Simulation summary

At the PBEsol + harmonic transition-state theory on rescaled r²SCAN geometries and vibrations level, interstitial Ar (Ar_i) diffusion in Mo3Si [Pm-3n, no. 223] (Ar partial pressure 1 bar, ideal dilute solution model, compounds not considered) (remark: not checked against measurements; the small cell strains the interstitial, raising its energy) shows a log10 of the permeability in atoms/(m s) (100 °C) of -167.3, a log10 of the permeability in atoms/(m s) (400 °C) of -86.1 and a log10 of the permeability in atoms/(m s) (800 °C) of -48.4. According to r²SCAN+rVV10 + harmonic transition-state theory on rescaled r²SCAN geometries and vibrations, interstitial H (H_i) diffusion in MoSi2 [I4/mmm, no. 139] (tunnelling ignored, direction of most rapid transport, along the (001) planes, exposed to 1 bar of H2 gas, dilute limit assumed, formation of compounds disregarded) (remark: not checked against measurements) has a log10 of the permeability in atoms/(m s) (100 °C) of -2.4, a log10 of the permeability in atoms/(m s) (400 °C) of 7.3 and a log10 of the permeability in atoms/(m s) (800 °C) of 11.8. At the r²SCAN+rVV10 + harmonic transition-state theory on rescaled r²SCAN geometries and vibrations level, interstitial F (F_i) diffusion in NV [P-6m2, no. 187] (F replacing and ejecting N, fastest direction, almost isotropic, under 1 bar of F2, assuming dilute solution and no compound) (remark: not checked against measurements; a lower path may have been missed) shows a log10 of the permeability in atoms/(m s) (100 °C) of -63.0, a log10 of the permeability in atoms/(m s) (400 °C) of -26.8 and a log10 of the permeability in atoms/(m s) (800 °C) of -10.0. At the RPBE + harmonic transition-state theory on rescaled r²SCAN geometries and vibrations level, interstitial Br (Br_i) diffusion in Al3Ru2 [I4/mmm, no. 139] (along the fastest axis, parallel to the (001) plane, HBr and H2 partial pressures of 1 bar each, dilute-solution approximation, compound formation neglected) (remark: not checked against measurements; the small cell strains the interstitial, raising its energy; the small cell strains the saddle, raising its energy; reaching this path from the most stable site may cost more) shows a log10 of the permeability in atoms/(m s) (100 °C) of -99.7, a log10 of the permeability in atoms/(m s) (400 °C) of -47.8 and a log10 of the permeability in atoms/(m s) (800 °C) of -23.7.